First-principles data

## beta-Si3N4 (P63/m), B on Si's site next to interstitial H, charge -1, spin 1/2, about C1 symmetry, nucleus: N with 3 Si at 1.73 to 1.74 Å, 2.5 Å from the atom with the most spin
PBEsol on HSE06 geometries results
remark: this charge is never the stable one
isotropic ¹⁴N hyperfine coupling a: 3.40 MHz
axial ¹⁴N hyperfine coupling b (A∥ = a + 2b): 2.35 MHz
quadrupole coupling eQVzz/h of ¹⁴N: -2.18 MHz
net spin on the atom (in its Voronoi cell): 0.040 electrons

## O$_{2}$ interstitial in amorphous InGaZnO$_{4}$ with a low mass density of 5.53 g cm⁻³, at a site beside a void where it rests at charge 0 as a triplet O2 molecule, with O bonded to no metal, and O bonded to no metal
HSE06 hybrid DFT results
remark: a learned potential made the glass; not checked against measurements, and a related check on crystals missed; one site in one model; includes a lasting rearrangement of the glass
effective correlation energy U: 0.75 eV

## an isolated pair of neutral Co and Ru atoms, lowest electronic state found, relative to the separate atoms
scalar-relativistic Hartree-Fock results
remark: not checked against measurements
interaction energy (0.7 Å apart): 544.2 eV
interaction energy (0.8 Å apart): 307.7 eV
interaction energy (0.9 Å apart): 182.1 eV
interaction energy (1 Å apart): 110.9 eV
interaction energy (1.1 Å apart): 68.86 eV
interaction energy (1.2 Å apart): 44.09 eV

## AlHCl(a) → AlCl(a) + H(a) on NiAl(110)-Al/Ni
RPBE//rev-vdW-DF2 results
activation barrier from the adsorbed reactant: 0.07 eV

## gas-phase dissociative electron attachment e⁻ + Ni(iPr-amd) → Ni⁻ + iPr-amd, iPr-amd: N,N'-diisopropylacetamidinato
PBE0-D3(BJ)//ωB97X-D3(BJ) results
remark: not checked against measurements
thermochemical threshold energy at 0 K: 2.11 eV

## migration of the O atom deeper into Al$_{3}$Ti at its Al-terminated (110) surface, 1.4 O atoms/nm², from its most stable site on the surface to that up to 2.15 Å deep
rev-vdW-DF2 + harmonic transition-state theory results
remark: not checked against measurements
log10 of the rate constant in s⁻¹ (200 °C): -4.7
log10 of the rate constant in s⁻¹ (300 °C): -1.7
log10 of the rate constant in s⁻¹ (400 °C): 0.5

## bare W(110), reaction [C6H4N3]H* + Hf(NMe2)4 → [C6H4N3]Hf(NMe2)3* + HNMe2 (Hf(NMe2)4 = tetrakis(dimethylamido)hafnium) at a full inhibitor layer of benzotriazole (bound by benzotriazole → C6H5N3*; 2.0 per nm²), 1.48 nm² cell
r²SCAN+rVV10 results
remark: not checked against measurements
transition-state energy (relative to the separated reactants): -0.82 eV
activation barrier (from the adsorbed state): 0.30 eV
reaction energy (from the separated reactants to the adsorbed products): -1.73 eV
reaction energy (from the separated reactants to the separated products): -1.06 eV

## gaseous AuCl2⁺, triplet, cation of: gold dichloride
ωB97X-D3(BJ) results
remark: a ground state's spin is unsure
Au-Cl distance (center to ligand): 2.203 Å
Cl-Au-Cl angle: 180 degrees

## α-cristobalite SiO$_{2}$(101) surface with 4.9 single silanol groups per nm², C atom (in C6H15HfN2; bonded to 3 H and C; 2.5 Å above the adsorbate-free surface's top heavy atom) of the adsorbed product of the step O-Hf(NEtMe)3* → O-Hf(NEtMe)(NMeCHMe)* + HNEtMe (earlier: Hf(NEtMe)4 binds at O-H and loses NEtMe as HNEtMe), coverage 0.61 per nm²
r²SCAN+rVV10 results
remark: the product may have lower forms
shortest bond length C-H: 1.09 Å
longest bond length C-H: 1.10 Å
bond length C-C: 1.52 Å

## indium zinc oxide (amorphous, 5 In per 1 Zn), In atom (with a share of the trapped electrons; neighbours O at 2.12, 2.16 and 2.23 Å; nearest metal In at 2.84 Å; 2.12 Å from the defect) at an O vacancy (charge 0; the missing O was bonded to 4 In; nearest metals In at 2.1 Å, In at 2.2 Å, In at 2.6 Å, In at 2.7 Å and Zn at 3.3 Å)
HSE06 ΔSCF on r²SCAN geometries results
remark: not checked against measurements; a learned potential made the glass; the structure isn't a minimum in HSE06
core-level In 3d binding-energy shift (relative to its element's mean in the defect-free film): -0.01 eV

## Zr3Al (Pm-3m), off-center Cl on Al's site
DFT (PBEsol) results
remark: not checked against measurements
formation energy relative to that of Cl's most stable site (extreme Zr-rich limit, where a native defect costs no energy): 0.00 eV
formation energy relative to that of Cl's most stable site (extreme Al-rich limit, where a native defect costs no energy): 1.04 eV
formation energy relative to that of Cl's most stable site (chemical potentials midway between their two extremes): 0.17 eV

## gaseous GeMe(NH2)2, name: diamido(methyl)germanium
PBE0-D3(BJ)//ωB97X-D3(BJ) results
remark: not checked against measurements
vertical ionization energy: 7.01 eV
adiabatic ionization energy: 5.89 eV
vertical electron affinity: 0.51 eV
adiabatic electron affinity: 1.24 eV
anion vertical detachment energy: 2.14 eV

## Ge(100)-(2×1):H,OH (one of each per dimer, OH at the same end of every dimer in a row), cell's unreacted O-H bonds (1, held in place) around the step O-H* + Hf(NEtMe)4 → O-Hf(NEtMe)3* + HNEtMe, 1.3 nm² cell
PBEsol Born charges results
remark: not checked against measurements; rough, from few k-points
summed infrared intensity of their stretches (before the step, field normal to the surface): 13 km/mol

## θ-CuAl$_{2}$, averaged over orientations, single crystal with fully diffuse surfaces
RPBE + a Boltzmann size-effect model results
remark: not checked against measurements; its bulk resistivity comes from a calculation that missed its lab check
thin-film resistivity at 295 K (5 nm thick): 12.7 μΩ cm
thin-film resistivity at 295 K (10 nm thick): 9.29 μΩ cm
thin-film resistivity at 295 K (20 nm thick): 7.42 μΩ cm
thin-film resistivity at 295 K (50 nm thick): 6.26 μΩ cm

## substitutional gold on an tantalum site in a-Cu$_{50}$Ta$_{50}$, mean over sites
r2SCAN meta-GGA results
remark: not checked against measurements; a learned potential made the glass; only 2 sites gave a value; sites were chosen for an easy hop of the host's atom
binding energy to a neighbouring Ta vacancy (positive if they attract): 0.04 eV
barrier to hop into a neighbouring Ta vacancy: 0.52 eV

## amorphous mixed oxide of indium, gallium and zinc in the atomic proportions 2:1:3, O atom (bonded to 2 In and 1 Ga; 2.88 Å from the defect) at an O vacancy holding one H (charge +1; as H on metal; the missing O was bonded to 1 In, 1 Ga and 2 Zn; nearest metals Ga at 1.8 Å, Zn at 2.0 Å, Zn at 2.4 Å, In at 2.6 Å and Zn at 3.5 Å)
HSE06 on r²SCAN geometries results
remark: such values missed their lab check; a learned potential made the glass
quadrupole coupling C_Q of ¹⁷O: 4.89 MHz

## wurtzite AlN with Sr on 4.17% of the cation sites and Ge on 4.17% of the cation sites, stress-free, one quasi-random Al44Sr2Ge2N48 cell
HSE06 hybrid DFT results
remark: not checked against measurements
lattice constant a: 3.139 Å
lattice constant c: 5.025 Å

## gas-phase reaction InMe2(OMe) → InHMe2 + HCHO
CCSD(T)//PBE0-D3(BJ) results
remark: not checked against measurements; the saddle lies below the separated products
activation enthalpy at 298 K (one step): 126.7 kJ/mol

## the gas-phase dissociative ionization e⁻ + SiF2ClI → SiF2Cl + I⁺ + 2 e⁻
r²SCAN-D4//ωB97X-D3(BJ) results
remark: not checked against measurements
thermochemical threshold energy at 0 K: 13.58 eV

## the reaction Mo(PhMe)2(g) + 3 (CH3)3CNH2(g) → Mo(s) + 3 CH3C(CH2)CH3(g) + 3 CH3CN(g) + 4 C2H4(g)
RPBE//rev-vdW-DF2 results
remark: this method missed its lab check, putting depositions too far uphill
electronic reaction energy: 4.01 eV
reaction free energy with each gas at 1 bar (200 °C): -1.85 eV
reaction free energy with each gas at 1 bar (300 °C): -2.93 eV
reaction free energy with each gas at 1 bar (400 °C): -4.00 eV

## formation of C* and OH* from CH* and O* on the Ir(111) facet
optB88-vdW//rev-vdW-DF2 results
remark: the same calculation in rev-vdW-DF2 missed its lab check
activation barrier from the separately adsorbed reactants: 1.97 eV

## single gas-phase pair of neutral C and Y atoms, lowest electronic state found, relative to the separate atoms
scalar-relativistic CCSD(T) results
remark: not checked against measurements
interaction energy (1.5 Å apart): 0.042 eV
interaction energy (1.6 Å apart): -1.436 eV

## molecular O$_{2}$ interstitial defect in amorphous InGaO (In/Ga = 2/1), at a site beside a void where it rests at charge 0 as a triplet O2 molecule, with O bonded to In at 2.40 Å, and O bonded to In at 2.63 Å
DD-PBE0 results
remark: a learned potential made the glass; not checked against measurements, and a related check on crystals missed; one site in one model
transition level below conduction band (0/-2): 1.13 eV
transition level below conduction band (0/-1): 1.68 eV
transition level below conduction band (-1/-2): 0.57 eV

## Al$_{2}$SiO$_{5}$ film on the GaN(0001) substrate, Al atom (bonded to 3 O at 1.70 to 1.84 Å and 1 N at 1.86 Å; 0.8 Å into the amorphous Al2SiO5 from the interface at the N face (000-1) of GaN) in a stack
HSE06 ΔSCF results
remark: atoms' shifts narrowly missed their lab check; one small model of the interface; the frozen core made Al's shifts 12% off in test molecules
core-level Al 2p binding-energy shift (relative to the mean line inside the amorphous Al2SiO5): -0.88 eV